Relaxed structures from a DFT study of Ni on Zn's site in ZnTe (F-43m)

They can include metastable forms and reference structures, such as a clean host or a free molecule. Learned potentials proposed many of the starting structures, and made any amorphous part.

A periodic cell (NiTe108Zn107, charge -1, net moment 1 μB), relaxed in HSE06:
216
Lattice="0 0 18.3418 0 18.3418 0 -18.3418 0 0" pbc="T T T"
Zn -12.247 -0.001 0.001
Zn -6.096 0.001 -0.001
Zn -9.172 3.053 0.001
Zn -12.233 6.109 0.005
Zn -6.115 6.114 -0.002
Zn -0.002 6.095 0.001
Zn -15.289 9.17 0.001
Zn -9.169 9.173 0.002
Zn -3.054 9.171 0.001
Zn -6.104 12.239 0.003
Zn 0.001 12.246 -0.001
Zn -9.172 15.289 0.001
Zn -3.009 15.333 0.034
Zn -15.322 3.02 0.05
Te -16.851 1.492 1.525
Te -10.704 1.527 1.528
Te -4.575 1.529 1.528
Te -13.759 4.583 1.529
Te -7.642 4.584 1.53
Te -1.529 4.573 1.529
Te -16.815 7.638 1.528
Te -10.699 7.643 1.529
Te -4.585 7.641 1.53
Te -13.758 10.7 1.529
Te -7.639 10.703 1.528
Te -1.527 10.703 1.527
Te -16.813 13.767 1.528
Te -10.701 13.757 1.529
Te -4.573 13.769 1.521
Te -13.77 16.813 1.529
Te -7.639 16.815 1.527
Te -1.455 16.887 1.455
Zn -15.304 0.034 3.039
Zn -18.308 3.039 3.04
Zn -6.105 3.047 3.049
Zn -3.048 6.103 3.048
Zn -15.296 12.238 3.048
Zn -12.24 15.294 3.048
Zn -0.035 15.333 3.009
Zn -3.009 18.308 3.009
Zn -9.172 0 3.053
Zn -12.233 3.057 3.059
Zn -15.285 6.11 3.059
Zn -9.17 6.113 3.056
Zn -12.23 9.173 3.056
Zn -6.11 9.173 3.055
Zn -0.001 9.171 3.053
Zn -9.17 12.232 3.055
Zn -3.054 12.24 3.054
Zn -6.103 15.288 3.054
Te -13.751 1.529 4.593
Te -7.642 1.528 4.585
Te -1.528 1.529 4.575
Te -16.813 4.592 4.594
Te -10.698 4.586 4.587
Te -4.585 4.583 4.585
Te -13.755 7.644 4.587
Te -7.641 7.644 4.585
Te -1.529 7.641 4.585
Te -16.814 10.7 4.585
Te -10.698 10.701 4.585
Te -4.583 10.703 4.583
Te -13.759 13.758 4.584
Te -7.639 13.759 4.583
Te -1.521 13.769 4.573
Te -16.813 16.814 4.575
Te -10.701 16.813 4.585
Te -4.573 16.821 4.573
Zn -12.228 0.002 6.115
Zn 0.001 0.002 6.096
Zn -3.049 3.047 6.104
Zn -15.284 3.058 6.112
Zn -9.17 3.055 6.113
Zn -12.229 6.113 6.115
Zn -6.111 6.112 6.11
Zn 0.001 6.115 6.115
Zn -15.287 9.172 6.113
Zn -9.171 9.172 6.112
Zn -3.055 9.173 6.11
Zn -12.231 12.232 6.11
Zn -6.112 12.231 6.111
Zn -0.004 12.238 6.103
Zn -15.296 15.293 6.104
Zn -9.17 15.287 6.11
Zn -3.054 15.288 6.102
Zn -6.104 18.339 6.103
Te -16.814 1.528 7.641
Te -10.699 1.529 7.647
Te -4.585 1.528 7.642
Te -13.756 4.586 7.647
Te -7.642 4.586 7.642
Te -1.53 4.584 7.643
Te -16.813 7.644 7.647
Te -10.699 7.643 7.643
Te -4.585 7.644 7.641
Te -13.756 10.7 7.642
Te -7.641 10.701 7.641
Te -1.528 10.703 7.639
Te -16.814 13.757 7.642
Te -10.698 13.757 7.641
Te -4.583 13.759 7.639
Te -13.758 16.812 7.642
Te -7.639 16.814 7.639
Te -1.527 16.815 7.639
Zn -15.289 -0.001 9.172
Zn -9.169 -0.002 9.169
Zn -3.054 -0.001 9.171
Zn -12.232 3.054 9.176
Zn -6.114 3.055 9.17
Zn -0.001 3.053 9.172
Zn -15.288 6.11 9.176
Zn -9.172 6.112 9.172
Zn -3.057 6.113 9.17
Zn -12.23 9.17 9.172
Zn -6.113 9.172 9.17
Zn -0.003 9.173 9.169
Zn -15.288 12.229 9.17
Zn -9.171 12.229 9.17
Zn -3.056 12.232 9.169
Zn -12.23 15.286 9.169
Zn -6.11 15.287 9.169
Zn -0.001 15.289 9.171
Te -13.761 1.527 10.705
Te -7.646 1.529 10.699
Te -1.528 1.527 10.704
Te -16.814 4.581 10.705
Te -10.702 4.585 10.702
Te -4.587 4.586 10.698
Te -13.757 7.64 10.702
Te -7.643 7.643 10.699
Te -1.529 7.643 10.699
Te -16.813 10.695 10.698
Te -10.699 10.699 10.699
Te -4.585 10.701 10.698
Te -13.755 13.755 10.698
Te -7.641 13.757 10.698
Te -1.529 13.757 10.7
Te -16.815 16.813 10.704
Te -10.699 16.813 10.699
Te -4.585 16.812 10.701
Zn -6.115 0.002 12.228
Zn -0.002 -0.001 12.247
Zn -15.3 3.042 12.247
Zn -9.176 3.054 12.233
Zn -3.059 3.057 12.233
Zn -12.235 6.108 12.235
Zn -6.115 6.113 12.229
Zn -0.005 6.109 12.233
Zn -15.289 9.166 12.232
Zn -9.172 9.17 12.23
Zn -3.057 9.172 12.229
Zn -12.229 12.227 12.229
Zn -6.111 12.232 12.23
Zn 0.001 12.227 12.227
Zn -15.285 15.283 12.232
Zn -9.17 15.286 12.229
Zn -3.048 15.294 12.239
Zn -12.233 18.337 12.233
Te -16.82 1.521 13.779
Te -10.705 1.527 13.761
Te -4.593 1.528 13.751
Te -13.762 4.58 13.762
Te -7.646 4.586 13.757
Te -1.529 4.583 13.759
Te -16.814 7.637 13.761
Te -10.702 7.64 13.757
Te -4.587 7.644 13.756
Te -13.756 10.695 13.756
Te -7.642 10.7 13.756
Te -1.53 10.699 13.758
Te -16.813 13.748 13.75
Te -10.698 13.755 13.756
Te -4.585 13.757 13.758
Te -13.759 16.812 13.759
Te -7.642 16.812 13.758
Te -1.529 16.812 13.769
Zn -9.172 -0.001 15.289
Zn -3.039 0.034 15.304
Zn -12.247 3.042 15.3
Zn -0.05 3.02 15.321
Zn -6.112 3.057 15.285
Zn -15.3 6.095 15.3
Zn -9.176 6.11 15.288
Zn -3.059 6.109 15.285
Zn -12.232 9.166 15.288
Zn -6.113 9.172 15.287
Zn -0.001 9.17 15.289
Zn -15.285 12.23 15.284
Zn -9.17 12.229 15.287
Zn -3.049 12.238 15.295
Zn -18.308 15.302 15.303
Zn -12.233 15.283 15.285
Zn -6.104 15.293 15.295
Zn -15.322 18.291 15.322
Te -13.779 1.522 16.82
Te -7.641 1.527 16.815
Te -16.82 4.563 16.82
Te -10.705 4.581 16.815
Te -4.593 4.591 16.814
Te -13.761 7.637 16.814
Te -7.646 7.643 16.813
Te -1.528 7.638 16.815
Te -16.815 10.701 16.814
Te -10.698 10.696 16.813
Te -4.585 10.7 16.814
Te -13.751 13.749 16.813
Te -7.642 13.757 16.814
Te -1.528 13.767 16.813
Te -10.704 16.813 16.815
Te -4.575 16.814 16.813
Te -1.524 1.491 16.85
Te -16.852 16.817 16.85
Ni -18.285 0.057 18.285
Zn -3.039 3.038 18.308
Zn -12.228 12.227 18.34
Zn -15.304 15.303 18.308

A periodic cell (NiTe108Zn107, net moment 2 μB), relaxed in HSE06:
216
Lattice="0 0 18.3418 0 18.3418 0 -18.3418 0 0" pbc="T T T"
Zn -15.312 3.025 0.007
Zn -9.171 3.057 0
Zn -12.238 6.104 0.001
Zn -6.123 6.123 0
Zn -15.286 9.17 0.001
Zn -9.175 9.175 0.002
Zn -3.057 9.171 0
Zn -18.34 12.227 0.002
Zn -12.231 12.231 0.002
Zn -6.104 12.238 0.001
Zn -15.285 15.284 0.015
Zn -9.17 15.286 0.001
Zn -3.025 15.312 0.007
Zn -12.228 18.339 0.002
Te -16.842 1.449 1.499
Te -10.699 1.528 1.529
Te -4.578 1.526 1.525
Te -13.773 4.568 1.523
Te -7.64 4.584 1.528
Te -1.526 4.578 1.525
Te -16.814 7.64 1.527
Te -10.703 7.636 1.526
Te -4.584 7.64 1.528
Te -13.753 10.695 1.529
Te -7.636 10.703 1.526
Te -1.528 10.698 1.529
Te -16.806 13.745 1.536
Te -10.695 13.753 1.529
Te -4.568 13.773 1.523
Te -13.745 16.806 1.536
Te -7.64 16.814 1.527
Te -1.449 16.842 1.5
Zn -18.335 3.025 3.03
Zn -3.025 18.335 3.03
Zn -9.17 -0.001 3.056
Zn -12.233 3.054 3.054
Zn -6.11 3.053 3.055
Zn -15.287 6.108 3.054
Zn -9.171 6.111 3.056
Zn -3.053 6.109 3.055
Zn -12.226 9.166 3.057
Zn -6.112 9.171 3.056
Zn 0.001 9.17 3.056
Zn -15.279 12.219 3.063
Zn -9.166 12.226 3.057
Zn -3.054 12.232 3.054
Zn -18.327 15.284 3.057
Zn -12.219 15.279 3.063
Zn -6.108 15.287 3.054
Zn -15.285 18.327 3.057
Te -13.761 1.524 4.58
Te -7.64 1.527 4.584
Te -1.525 1.524 4.584
Te -16.819 4.568 4.568
Te -10.702 4.583 4.582
Te -4.584 4.584 4.584
Te -13.759 7.637 4.583
Te -7.642 7.642 4.583
Te -1.527 7.64 4.584
Te -16.812 10.695 4.588
Te -10.697 10.697 4.585
Te -4.583 10.702 4.582
Te -13.752 13.752 4.59
Te -7.637 13.758 4.583
Te -1.524 13.761 4.581
Te -16.806 16.806 4.597
Te -10.695 16.812 4.588
Te -4.568 16.819 4.568
Zn -6.104 -0.001 6.104
Zn -15.288 3.054 6.109
Zn -9.172 3.055 6.111
Zn -3.055 3.055 6.111
Zn -12.229 6.112 6.113
Zn -6.114 6.114 6.11
Zn 0.001 6.104 6.104
Zn -15.284 9.166 6.115
Zn -9.17 9.17 6.113
Zn -3.055 9.172 6.111
Zn -18.34 12.231 6.111
Zn -12.225 12.225 6.117
Zn -6.112 12.229 6.113
Zn -15.279 15.279 6.122
Zn -9.166 15.284 6.115
Zn -3.054 15.288 6.109
Zn -18.34 18.339 6.114
Zn -12.231 18.34 6.111
Te -16.813 1.528 7.643
Te -10.703 1.528 7.639
Te -4.584 1.528 7.64
Te -13.76 4.583 7.639
Te -7.645 4.586 7.638
Te -1.528 4.584 7.64
Te -16.816 7.636 7.639
Te -10.701 7.642 7.641
Te -4.586 7.645 7.638
Te -13.757 10.697 7.644
Te -7.642 10.701 7.641
Te -1.528 10.703 7.639
Te -16.812 13.753 7.647
Te -10.697 13.757 7.644
Te -4.583 13.759 7.639
Te -13.753 16.812 7.647
Te -7.636 16.816 7.639
Te -1.528 16.813 7.643
Zn -15.286 -0.001 9.172
Zn -3.057 0 9.171
Zn -12.231 3.055 9.169
Zn -6.117 3.057 9.165
Zn 0 3.057 9.171
Zn -15.286 6.111 9.17
Zn -9.173 6.114 9.169
Zn -3.057 6.117 9.165
Zn -18.34 9.175 9.166
Zn -12.228 9.17 9.172
Zn -6.114 9.173 9.169
Zn -15.284 12.226 9.175
Zn -9.17 12.228 9.172
Zn -3.055 12.231 9.169
Zn -12.226 15.284 9.175
Zn -6.112 15.286 9.17
Zn 0.001 15.286 9.172
Zn -9.175 18.34 9.166
Te -13.758 1.527 10.702
Te -7.649 1.53 10.693
Te -1.529 1.529 10.699
Te -16.813 4.584 10.701
Te -10.703 4.586 10.697
Te -4.59 4.59 10.692
Te -13.759 7.642 10.699
Te -7.645 7.645 10.697
Te -1.53 7.649 10.693
Te -16.816 10.703 10.706
Te -10.701 10.701 10.7
Te -4.586 10.703 10.697
Te -13.759 13.758 10.704
Te -7.642 13.759 10.7
Te -1.527 13.758 10.702
Te -16.814 16.814 10.702
Te -10.703 16.816 10.706
Te -4.584 16.813 10.701
Zn -12.238 -0.001 12.238
Zn -6.123 0 12.219
Zn -0.002 0.002 12.23
Zn -15.287 3.053 12.232
Zn -9.176 3.057 12.225
Zn -3.062 3.061 12.22
Zn -12.231 6.114 12.228
Zn -6.117 6.117 12.225
Zn 0 6.123 12.219
Zn -15.286 9.171 12.23
Zn -9.173 9.173 12.228
Zn -3.057 9.176 12.225
Zn -12.229 12.229 12.23
Zn -6.114 12.231 12.228
Zn 0.001 12.238 12.238
Zn -15.287 15.287 12.234
Zn -9.171 15.286 12.23
Zn -3.053 15.287 12.232
Te -4.601 1.537 13.741
Te -1.537 4.601 13.741
Te -16.817 1.526 13.764
Te -10.701 1.527 13.758
Te -13.758 4.584 13.758
Te -7.65 4.59 13.752
Te -16.813 7.64 13.758
Te -10.703 7.645 13.756
Te -4.59 7.649 13.752
Te -13.76 10.702 13.759
Te -7.645 10.703 13.756
Te -1.528 10.701 13.758
Te -16.819 13.773 13.774
Te -10.702 13.759 13.759
Te -4.584 13.758 13.758
Te -13.773 16.819 13.774
Te -7.64 16.813 13.758
Te -1.526 16.817 13.764
Zn -9.171 0 15.285
Zn -3.079 0.006 15.263
Zn -12.231 3.055 15.287
Zn -6.122 3.061 15.28
Zn -0.005 3.079 15.263
Zn -15.287 6.109 15.288
Zn -9.176 6.116 15.285
Zn -3.062 6.122 15.28
Zn -12.231 9.172 15.286
Zn -6.117 9.176 15.285
Zn 0 9.171 15.285
Zn -15.288 12.233 15.288
Zn -9.172 12.231 15.286
Zn -3.055 12.231 15.287
Zn -18.335 15.312 15.317
Zn -12.233 15.288 15.288
Zn -6.109 15.287 15.288
Zn -15.312 18.335 15.317
Te -13.758 1.525 16.817
Te -7.643 1.529 16.812
Te -1.566 1.566 16.776
Te -16.817 4.578 16.815
Te -10.701 4.584 16.814
Te -4.601 4.601 16.805
Te -13.758 7.64 16.814
Te -7.649 7.649 16.812
Te -1.529 7.642 16.812
Te -16.813 10.699 16.814
Te -10.703 10.703 16.814
Te -4.584 10.701 16.814
Te -13.761 13.761 16.818
Te -7.64 13.758 16.814
Te -1.525 13.758 16.817
Te -10.699 16.813 16.814
Te -4.578 16.817 16.816
Te -16.842 16.842 16.893
Zn -6.112 0.002 18.34
Ni -0.063 0.062 18.279
Zn -3.079 3.079 18.336
Zn -0.002 6.112 18.34

A periodic cell (NiTe108Zn107, charge -1, net moment 1 μB), relaxed in HSE06:
216
Lattice="0 0 18.3418 0 18.3418 0 -18.3418 0 0" pbc="T T T"
Zn -12.248 0 0.001
Zn -6.097 0.002 -0.002
Zn -15.323 3.021 0.05
Zn -9.173 3.054 0
Zn -12.234 6.11 0.004
Zn -0.002 6.096 0.001
Zn -15.29 9.171 0
Zn -9.17 9.173 0.001
Zn -3.054 9.171 0
Zn -6.104 12.239 0.003
Zn -9.172 15.289 0
Zn -3.009 15.333 0.033
Te -16.852 1.492 1.524
Te -10.705 1.527 1.528
Te -4.575 1.53 1.527
Te -13.76 4.584 1.529
Te -7.642 4.584 1.529
Te -1.529 4.573 1.529
Te -16.816 7.639 1.528
Te -10.699 7.644 1.528
Te -4.585 7.642 1.529
Te -13.759 10.7 1.529
Te -7.639 10.704 1.527
Te -1.528 10.703 1.526
Te -16.814 13.768 1.527
Te -10.701 13.758 1.529
Te -4.573 13.77 1.52
Te -13.77 16.814 1.528
Te -7.639 16.816 1.526
Te -1.456 16.887 1.455
Zn -15.305 0.035 3.038
Zn -18.308 3.04 3.039
Zn -6.105 3.048 3.048
Zn -3.049 6.104 3.047
Zn -15.296 12.239 3.048
Zn -12.24 15.295 3.047
Zn -0.035 15.333 3.009
Zn -3.009 18.309 3.008
Zn -9.172 0 3.052
Zn -12.234 3.058 3.058
Zn -15.286 6.11 3.058
Zn -9.17 6.113 3.055
Zn -12.23 9.173 3.055
Zn -6.111 9.173 3.054
Zn -0.002 9.172 3.053
Zn -9.17 12.233 3.054
Zn -3.055 12.24 3.053
Zn -6.103 15.289 3.053
Te -13.752 1.529 4.592
Te -7.642 1.529 4.584
Te -1.528 1.53 4.575
Te -16.813 4.593 4.593
Te -10.698 4.587 4.586
Te -4.585 4.584 4.584
Te -13.756 7.645 4.587
Te -7.641 7.644 4.584
Te -1.53 7.642 4.584
Te -16.814 10.701 4.584
Te -10.699 10.702 4.584
Te -4.584 10.704 4.582
Te -13.759 13.758 4.584
Te -7.64 13.76 4.582
Te -1.522 13.769 4.573
Te -16.814 16.815 4.574
Te -10.701 16.813 4.584
Te -4.573 16.822 4.572
Zn -12.229 0.003 6.114
Zn 0 0.002 6.096
Zn -3.05 3.048 6.104
Zn -15.285 3.058 6.111
Zn -9.171 3.056 6.112
Zn -12.23 6.114 6.114
Zn -6.111 6.112 6.11
Zn 0 6.115 6.115
Zn -15.288 9.173 6.112
Zn -9.171 9.172 6.112
Zn -3.056 9.173 6.109
Zn -12.231 12.233 6.109
Zn -6.113 12.231 6.111
Zn -0.005 12.239 6.103
Zn -15.296 15.294 6.103
Zn -9.17 15.288 6.109
Zn -3.055 15.289 6.102
Zn -6.104 18.339 6.103
Te -16.815 1.528 7.641
Te -10.699 1.53 7.646
Te -4.585 1.529 7.642
Te -13.756 4.587 7.646
Te -7.643 4.587 7.642
Te -1.53 4.585 7.642
Te -16.813 7.644 7.646
Te -10.699 7.643 7.643
Te -4.586 7.644 7.64
Te -13.756 10.7 7.642
Te -7.642 10.701 7.641
Te -1.528 10.704 7.638
Te -16.814 13.758 7.641
Te -10.699 13.758 7.64
Te -4.584 13.76 7.638
Te -13.759 16.813 7.641
Te -7.639 16.815 7.638
Te -1.528 16.816 7.638
Zn -15.29 0 9.171
Zn -9.17 -0.001 9.168
Zn -3.054 0 9.171
Zn -12.233 3.055 9.175
Zn -6.114 3.056 9.17
Zn -0.002 3.054 9.172
Zn -15.289 6.11 9.175
Zn -9.173 6.113 9.171
Zn -3.057 6.113 9.169
Zn -12.231 9.171 9.171
Zn -6.114 9.172 9.17
Zn -0.003 9.174 9.168
Zn -15.288 12.23 9.169
Zn -9.171 12.23 9.17
Zn -3.056 12.233 9.169
Zn -12.23 15.287 9.169
Zn -6.111 15.288 9.169
Zn -0.002 15.289 9.17
Te -13.762 1.528 10.704
Te -7.647 1.529 10.698
Te -1.529 1.527 10.703
Te -16.815 4.582 10.704
Te -10.702 4.585 10.702
Te -4.587 4.587 10.698
Te -13.757 7.641 10.701
Te -7.644 7.643 10.699
Te -1.53 7.644 10.698
Te -16.813 10.696 10.698
Te -10.699 10.699 10.698
Te -4.586 10.702 10.698
Te -13.756 13.755 10.697
Te -7.642 13.758 10.698
Te -1.53 13.758 10.7
Te -16.816 16.814 10.703
Te -10.699 16.814 10.698
Te -4.585 16.813 10.7
Zn -6.116 0.003 12.228
Zn -0.002 -0.001 12.246
Zn -15.301 3.043 12.246
Zn -9.176 3.054 12.232
Zn -3.06 3.057 12.232
Zn -12.235 6.108 12.234
Zn -6.115 6.113 12.229
Zn -0.006 6.11 12.232
Zn -15.289 9.167 12.231
Zn -9.173 9.171 12.229
Zn -3.057 9.173 12.229
Zn -12.23 12.228 12.228
Zn -6.111 12.232 12.23
Zn 0.001 12.227 12.227
Zn -15.286 15.284 12.232
Zn -9.17 15.287 12.229
Zn -3.049 15.295 12.238
Zn -12.234 18.338 12.232
Te -16.813 13.749 13.749
Te -16.821 1.522 13.778
Te -10.705 1.528 13.761
Te -4.593 1.529 13.751
Te -13.762 4.581 13.761
Te -7.647 4.586 13.756
Te -1.53 4.584 13.758
Te -16.815 7.638 13.76
Te -10.702 7.64 13.757
Te -4.587 7.644 13.755
Te -13.756 10.696 13.755
Te -7.643 10.7 13.755
Te -1.53 10.7 13.757
Te -10.698 13.755 13.755
Te -4.585 13.758 13.758
Te -13.76 16.813 13.758
Te -7.643 16.813 13.758
Te -1.529 16.813 13.769
Zn -9.173 0 15.288
Zn -3.039 0.034 15.303
Zn -12.248 3.043 15.299
Zn -0.05 3.022 15.32
Zn -6.112 3.058 15.284
Zn -15.301 6.096 15.299
Zn -9.176 6.11 15.288
Zn -3.06 6.11 15.284
Zn -12.233 9.167 15.287
Zn -6.114 9.172 15.286
Zn -0.002 9.17 15.288
Zn -15.285 12.231 15.284
Zn -9.171 12.23 15.286
Zn -3.05 12.238 15.294
Zn -18.308 15.303 15.302
Zn -12.234 15.284 15.284
Zn -6.105 15.294 15.294
Zn -15.323 18.292 15.321
Te -13.78 1.522 16.82
Te -7.641 1.528 16.814
Te -1.523 1.492 16.85
Te -16.821 4.564 16.82
Te -10.705 4.581 16.814
Te -4.593 4.591 16.813
Te -13.762 7.638 16.814
Te -7.647 7.644 16.813
Te -1.529 7.639 16.815
Te -16.815 10.701 16.814
Te -10.699 10.696 16.812
Te -4.585 10.7 16.813
Te -13.752 13.75 16.813
Te -7.642 13.758 16.813
Te -1.528 13.767 16.812
Te -16.853 16.818 16.85
Te -10.705 16.814 16.815
Te -4.575 16.815 16.812
Ni -18.286 0.058 18.285
Zn -3.039 3.039 18.308
Zn -6.115 6.114 18.339
Zn -12.229 12.228 18.339
Zn 0 12.246 18.34
Zn -15.305 15.304 18.307
